DFT results

Formula, Symmetry, Case, Method, Remark, Result
Co2Cu2Al, I4/mmm, "(001) surface, 14.2 Å film", DFT-PBEsol, -, electronic density of states near the Fermi level (within about 0.2 eV) 1.111 states/eV per atom; spin polarization near EF -67.59 %; maximum local spin moment 0.812 Bohr magnetons
Cu2ZrS3, C2/m, -, DFT-HSE06, -, V/N 19.2 Å³/atom
Cs4HgP2, R-3m, -, DFT-PBEsol, -, electron effective mass m* 0.31 m_e
LaCu4Al8, Immm, -, DFT-r2SCAN, -, electronic density of states near the Fermi level (within about 0.4 eV) 0.270 states/eV per atom
wolframite NiWO4, -, "H incorporated on the O sublattice (next to 1 Ni and 2 W), with 12.5% hydrogen", vdW-DF-cx, not the ground state, total magnetization of the cell 3 Bohr magnetons; maximum local spin moment 1.351 Bohr magnetons
ZrSi2, C2/c, "Na substituting for Zr, 1 in 10", optB88-vdW, -, electronic density of states near the Fermi level (within about 0.4 eV) 0.226 states/eV per atom
Ru5Rh2Al7, P2/m, -, DFT-HSE06, -, electronic density of states near the Fermi level (within about 0.4 eV) 0.386 states/eV per atom
BaAgI3 (001), C2/m, 15.2 Å thick, DFT-HSE06, -, calculated VBM–CBM gap 3.71 eV
Ti6C2NO3, C2/m, "neutral Ti vacancy (site 2 of 2), 36-atom cell, from the pure elements", DFT (LDA), doubtful: it includes the strain energy of another functional's geometry, formation enthalpy 3.44 eV
LiAg3Ru2O6, C2/m, "Nb substituting for Ru, 1 in 6", DFT-r2SCAN, -, spin polarization near EF -95.97 %
YMoN3, C2/c, "(001) surface, 8.6 Å film", DFT-HSE06, -, calculated VBM–CBM gap 2.31 eV
α-TiCl3, -, "sheet, layer number N = 1", rev-vdW-DF2, -, calculated VBM–CBM gap 0.00 eV